First-principles data

crystal, symmetry, system, theory, area fraction of {010} facets in the Wulff shape [%]
orthorhombic NbMoB, #63, face: (0 1 0), r2SCAN, 0.0